* diamond cubic Si (Fd-3m), Au on Si's site next to interstitial Mn: DFT (r2SCAN) trap level E$_{t}$ − E$_{v}$ (+/0) 0.32 eV, trap level E$_{t}$ − E$_{v}$ (0/−) 0.65 eV
* monoclinic V$_{2}$WO$_{8}$ (Cm, No. 8), substitutional silicon on the vanadium site (Si$_{\mathrm{V}}$), 2a (0.38, 0, 0.21): hybrid DFT (HSE06) (remark: further charges may be stable) trap level E$_{t}$ − E$_{v}$ (2+/−) 1.70 eV, trap depth E$_{c}$ − E$_{t}$ (2+/−) 0.96 eV
* monoclinic HfO2 (P21/c), Sn on Hf's site next to interstitial H: DFT (r2SCAN) trap level E$_{t}$ − E$_{v}$ (+/−) 3.23 eV, trap level E$_{t}$ − E$_{v}$ (−/3−) 3.93 eV
* orthorhombic Ga$_{4}$SnO$_{7}$ (Pmn2$_{1}$, No. 31), tin on the gallium site (Sn$_{\mathrm{Ga}}$), Wyckoff site 4b, x = 0.24, y = 0.68, z = 0.02: hybrid DFT (HSE06) trap level E$_{t}$ − E$_{v}$ (+/−) 2.54 eV, trap depth E$_{c}$ − E$_{t}$ (+/−) 1.36 eV
* anorpiment (diarsenic trisulfide), arsenic monovacancy (V$_{\mathrm{As}}$), Wyckoff position 2i (0.06, 0.14, 0.33): hybrid DFT (HSE06) trap level E$_{t}$ − E$_{v}$ (+/0) 0.82 eV, trap depth E$_{c}$ − E$_{t}$ (+/0) 1.82 eV, trap level E$_{t}$ − E$_{v}$ (0/−) 1.12 eV, trap depth E$_{c}$ − E$_{t}$ (0/−) 1.51 eV, trap level E$_{t}$ − E$_{v}$ (−/3−) 2.37 eV, trap depth E$_{c}$ − E$_{t}$ (−/3−) 0.26 eV
* 4H-SiC (P63mc), C on Si's site next to interstitial N: hybrid DFT (HSE06) (remark: C_Si–N_i(0) can rearrange into a lower defect; C_Si–N_i(-1) can rearrange into a lower defect; C_Si–N_i can rearrange into a lower defect) trap level E$_{t}$ − E$_{v}$ (0/−) 2.10 eV, trap depth E$_{c}$ − E$_{t}$ (0/−) 1.04 eV
* tetragonal YBi(PO$_{4}$)$_{2}$ (I$\bar{4}$m2, No. 119), substitutional tin on the bismuth site (Sn$_{\mathrm{Bi}}$): r2SCAN with HSE06 band edges (remark: further charges may be stable) trap level E$_{t}$ − E$_{v}$ (+/−) 2.75 eV, trap depth E$_{c}$ − E$_{t}$ (+/−) 3.49 eV
* monoclinic WO(P$_{2}$O$_{7}$) (C2/m, No. 12), oxygen interstitial (O$_{\mathrm{i}}$): hybrid DFT (HSE06) trap level E$_{t}$ − E$_{v}$ (2+/+) 0.31 eV, trap depth E$_{c}$ − E$_{t}$ (2+/+) 3.28 eV, trap level E$_{t}$ − E$_{v}$ (+/0) 1.25 eV, trap depth E$_{c}$ − E$_{t}$ (+/0) 2.34 eV, trap level E$_{t}$ − E$_{v}$ (0/2−) 3.08 eV, trap depth E$_{c}$ − E$_{t}$ (0/2−) 0.52 eV
* tetragonal Ba$_{2}$ScO$_{3}$F (I4mm, No. 107), substitutional potassium on the barium site (K$_{\mathrm{Ba}}$), 2a (0, 0, 0): r2SCAN with HSE06 band edges (remark: further charges may be stable) trap level E$_{t}$ − E$_{v}$ (0/−) 0.67 eV, trap depth E$_{c}$ − E$_{t}$ (0/−) 4.37 eV
* monoclinic dialuminum triselenide (Cc, No. 9), substitutional bromine on the selenium site (Br$_{\mathrm{Se}}$), 4a (0.14, 0.42, 0.36): r2SCAN+rVV10 with HSE06 band edges trap level E$_{t}$ − E$_{v}$ (+/−) 2.28 eV, trap depth E$_{c}$ − E$_{t}$ (+/−) 0.69 eV
* orthorhombic bismuthyl iodate (Pca2$_{1}$, No. 29), substitutional carbon on the oxygen site (C$_{\mathrm{O}}$), 4a (0.15, 0.7, 0.23): r2SCAN+rVV10 with HSE06 band edges (remark: further charges may be stable) trap level E$_{t}$ − E$_{v}$ (2+/−) 2.14 eV, trap depth E$_{c}$ − E$_{t}$ (2+/−) 1.40 eV, trap level E$_{t}$ − E$_{v}$ (−/2−) 2.17 eV, trap depth E$_{c}$ − E$_{t}$ (−/2−) 1.37 eV
* Sr2MgMoO6 (I4/m), Sr vacancy: hybrid DFT (HSE06) trap level E$_{t}$ − E$_{v}$ (2+/+) 1.00 eV, trap depth E$_{c}$ − E$_{t}$ (2+/+) 2.54 eV
* orthorhombic K$_{3}$Na$_{2}$SnP$_{3}$ (Cmce, No. 64), tin monovacancy (V$_{\mathrm{Sn}}$): r2SCAN+rVV10 with HSE06 band edges (remark: further charges may be stable) trap level E$_{t}$ − E$_{v}$ (2+/+) 0.52 eV, trap depth E$_{c}$ − E$_{t}$ (2+/+) 1.30 eV, trap level E$_{t}$ − E$_{v}$ (+/0) 0.86 eV, trap depth E$_{c}$ − E$_{t}$ (+/0) 0.97 eV
* two-layer pseudowollastonite (monocalcium silicate) (C2/c, No. 15), substitutional fluorine on the oxygen site (F$_{\mathrm{O}}$), 8f lattice site located at 0.23, 0.4, 0.39: hybrid DFT (HSE06) trap level E$_{t}$ − E$_{v}$ (+/−) 5.03 eV, trap depth E$_{c}$ − E$_{t}$ (+/−) 1.52 eV
* monoclinic strontium molybdate(VI) (P2$_{1}$/c, No. 14), substitutional chlorine on the oxygen site (Cl$_{\mathrm{O}}$), reduced coordinates (0.34, 0.6, 0.01), position 4e: hybrid DFT (HSE06) trap level E$_{t}$ − E$_{v}$ (+/0) 3.88 eV, trap depth E$_{c}$ − E$_{t}$ (+/0) 1.86 eV
* orthorhombic ScSbTe$_{3}$ (Pnma, No. 62), tellurium monovacancy (V$_{\mathrm{Te}}$), Wyck. 4c, x/a = 0.29, y/b = 0.25, z/c = 0.21: DD-RSH-CAM (remark: further charges may be stable) trap level E$_{t}$ − E$_{v}$ (2+/0) 0.32 eV, trap depth E$_{c}$ − E$_{t}$ (2+/0) 0.85 eV, trap level E$_{t}$ − E$_{v}$ (0/−) 0.56 eV, trap depth E$_{c}$ − E$_{t}$ (0/−) 0.60 eV, trap level E$_{t}$ − E$_{v}$ (−/2−) 0.82 eV, trap depth E$_{c}$ − E$_{t}$ (−/2−) 0.34 eV